First-principles data

Q: What does r2SCAN+rVV10 give for tetragonal Pd4S (P-421c)?
A: The magnetic moment per atom is 0.00 Bohr magnetons per atom.